Calculations on Ti on Hf's site next to interstitial N in monoclinic HfO2 [P21/c] (charge 0, spin 1/2, about C1 symmetry, nucleus: O with 1 Ti at 1.94 Å and 2 Hf at 2.05 to 2.11 Å, 2.94 Å from the atom with the most spin) with HSE (remark: this charge is never the stable one; the sign means little, as η is near 1) yield a nuclear quadrupole coupling constant of ¹⁷O of -2.00 MHz and a η_EFG of 0.90. Calculations on Y on Hf's site next to a vacancy of O in HfZrO4 [Pc] (polar orthorhombic phase, Hf and Zr in alternate (001) planes, charge 0, spin 1/2, on the O site with 2 Hf and 1 Zr at a mean 2.11 Å, about C1 symmetry, nucleus: O with 1 Hf at 2.00 Å, 1 Zr at 2.12 Å and 1 Y at 2.24 Å, 3.17 Å from the atom with the most spin) with r2SCAN on HSE06 geometries yield a nuclear quadrupole coupling constant of ¹⁷O of -1.19 MHz and a net unpaired spin inside the atomic Voronoi polyhedron of 0.030 electrons. Calculations on the complex formed by N substituting for O and the Cu interstitial in corundum (aluminum(III) oxide) (charge +2, spin 1, about C1 symmetry, nucleus: O with 4 Al at 1.90 to 2.09 Å and 1 Cu at 1.94 Å, 1.94 Å from the atom with the most spin, mean of 2 alike) with DD-PBE0 on HSE06 geometries (remark: the sign means little, as η is near 1) yield a nuclear quadrupole coupling constant of ¹⁷O of 2.61 MHz. With r2SCAN on HSE06 geometries, we obtain for the complex formed by Ge substituting for Zr and an O self-interstitial in monoclinic zirconium(IV) oxide [P21/c] (charge +1, spin 1/2, about C1 symmetry, nucleus: O with 1 Ge at 1.86 Å and 2 Zr at 2.08 to 2.19 Å, 3.33 Å from the atom with the most spin) a nuclear quadrupole coupling constant of ¹⁷O of -3.78 MHz and a net unpaired spin inside the atomic Voronoi polyhedron of 0.057 electrons.